Calculated properties

aqueous cleavage of the Si-H bond of Si(OH)3-H by F⁻ with NH4⁺, associative mechanism, 3 additional explicit waters, preformed etchant complex at 1 mol/L / ωB97M-V/SMD//B3LYP-D4 (remark: this method missed its lab check; the change with temperature is unreliable) / ΔG‡ at 80 °C (maximum rise in G from the reactants or any prior minimum): 86.1 kJ mol⁻¹ / base-10 logarithm of the per-bond Eyring rate in s⁻¹ at 80 °C and a pre-associated etchant concentration of 1 mol L⁻¹: 0.1
hydrolysis of the Si–O bond in the SiGe cluster model SiH(GeH3)2-OH by H2O in aqueous solution, in neat water with 3 additional explicit waters, associative route / ωB97M-V/SMD//B3LYP-D4 (remark: this method missed its lab check; the change with temperature is unreliable) / ΔG‡ at 80 °C (maximum rise in G from the reactants or any prior minimum): 99.4 kJ mol⁻¹ / per-bond log10 TST rate (rate in s⁻¹) in water alone at T = 80 °C: -1.8 / ΔG‡ at 160 °C (maximum rise in G from the reactants or any prior minimum): 113.1 kJ mol⁻¹ / per-bond log10 TST rate (rate in s⁻¹) in water alone at T = 160 °C: -0.7
reaction of HF with Sc(OH)2(H2O)–OSc(OH)2(H2O) (model compound for Sc2O3) that cleaves the Sc–O linkage in aqueous solution, extra explicit waters: 3, etchant: 1 M, path: new group binds to the metal first / ωB97M-V/SMD//B3LYP-D4 (remark: this method missed its lab check; the change with temperature is unreliable; the metal has fewer neighbors than in many solids, so may react far more easily than its film; the metal may hold too few waters; ωB97M-V's barriers on metals are below measured ones; forms with a further bridge, which can be much lower, were left out) / ΔG‡ at 80 °C (maximum rise in G from the reactants or any prior minimum): 44.3 kJ mol⁻¹ / log₁₀(k_TST/s⁻¹) per bond (80 °C, [etchant] = 1 M): 6.3
Si-O bond breaking by HF(aq) plus H3O⁺(aq) in SiO2 modeled as a Si(OH)3-OSi(OSiH3)3 cluster, associative mechanism, 3 additional explicit waters, preformed etchant complex at 1 mol/L / ωB97M-V/SMD//B3LYP-D4 (remark: this method missed its lab check; the change with temperature is unreliable) / ΔG‡ at 80 °C (maximum rise in G from the reactants or any prior minimum): 75.0 kJ mol⁻¹ / base-10 logarithm of the per-bond Eyring rate in s⁻¹ at 80 °C and a pre-associated etchant concentration of 1 mol L⁻¹: 1.8
B–O bond breaking by HF2⁻(aq) in the B(OH)2-OSi(OH)3 cluster model of borosilicate glass, 1 further explicit water, etchant at 1 mol/L, associative path / ωB97M-V/SMD//B3LYP-D4 (remark: this method missed its lab check; the change with temperature is unreliable; with so few waters the barrier may be far off) / ΔG‡ at 80 °C (maximum rise in G from the reactants or any prior minimum): 55.3 kJ mol⁻¹ / log₁₀(k_TST/s⁻¹) per bond (80 °C, [etchant] = 1 M): 4.7
SiH3-SiH3/HF2⁻ etch reaction (silicon cluster model, Si-Si bond breaking, aqueous), associative pathway, 4 additional explicit waters, etchant concentration 1 mol/L / ωB97M-V/SMD//B3LYP-D4 (remark: this method missed its lab check; the change with temperature is unreliable) / ΔG‡ at 80 °C (maximum rise in G from the reactants or any prior minimum): 105.7 kJ mol⁻¹ / log₁₀(k_TST/s⁻¹) per bond (80 °C, [etchant] = 1 M): -2.8
the aqueous cleavage of the Si-N bond of Si(OH)F2-NHSiH3 (a cluster model of silicon nitride) by HF with H3PO4, 3 further explicit waters, etchant at 1 mol/L, its parts already together, associative path / ωB97M-V/SMD//B3LYP-D4 (remark: this method missed its lab check; the change with temperature is unreliable; ωB97M-V's Si-N barriers are far below those from measured etch rates) / ΔG‡ at 80 °C (maximum rise in G from the reactants or any prior minimum): 50.7 kJ mol⁻¹ / base-10 logarithm of the per-bond Eyring rate in s⁻¹ at 80 °C and a pre-associated etchant concentration of 1 mol L⁻¹: 5.4 / ΔG‡ at 160 °C (maximum rise in G from the reactants or any prior minimum): 66.7 kJ mol⁻¹ / base-10 logarithm of the per-bond Eyring rate in s⁻¹ at 160 °C and a pre-associated etchant concentration of 1 mol L⁻¹: 4.9
aq. Cl2 oxidation of In(OH)2(H2O)-PH2 (In-P bond, InP cluster model), microsolvated by 3 additional H2O, c(etchant) = 1 mol/L, oxidation in multiple steps / ωB97M-V/SMD//B3LYP-D4 (remark: this method missed its lab check; the change with temperature is unreliable; a lower path may exist; the metal has fewer neighbors than in many solids, so may react far more easily than its film; the metal may hold too few waters; ωB97M-V's barriers on metals are below measured ones) / ΔG‡ at 80 °C (maximum rise in G from the reactants or any prior minimum): 8.1 kJ mol⁻¹ / log₁₀(k_TST/s⁻¹) per bond (80 °C, [etchant] = 1 M): 11.7